At the r2SCAN+rVV10 level, the reaction O-H* + WF6 → O-WF5* + HF (first ligand exchange) on monoclinic HfO₂(1̄11) with hydroxyl coverages of 2.3 OH/nm² (terminal) and 2.3 OH/nm² (bridging) (1.31 nm² cell) (remark: other bonds change too; the saddle covers only part of the step) shows a q_Bader of the reacting H atom at the TS of 0.68 e, a q_Bader of the reacting W atom at the TS of 3.36 e and a q_Bader of the reacting F atom at the TS of -0.77 e. At the r2SCAN+rVV10 level, the reaction O-H* + Mo(NtBu)2(NMe2)2 → O-Mo(NtBu)(NHtBu)(NMe2)2* (Mo(NtBu)2(NMe2)2 = bis(tert-butylimido)bis(dimethylamido)molybdenum) on a-TiO₂ with a surface OH coverage of 4.1 per nm² (1.46 nm² cell) (remark: one patch of a glass that a learned potential made) shows a Bader partial charge on the reacting H atom in the transition-state structure of 0.57 e, a Bader partial charge on the reacting Mo atom in the transition-state structure of 2.34 e and a Bader partial charge on the reacting N atom in the transition-state structure of -1.17 e.